Computed values

With r²SCAN, we obtain for polar Pca2₁ ZrO2 containing La on 6.25% of cation sites together with compensating O-site vacancies on 1.56% of O sites (on a (001) polar-phase template at -3% epitaxial strain, in its own energetically favored orientation, one Zr30La2O63 quasirandom configuration) (remark: not checked against measurements) a shortest edge length of the pseudo-cubic unit cell of 4.946 Å, a length of the middle pseudocubic axis of 5.157 Å and a longest pseudocubic lattice constant of 5.376 Å.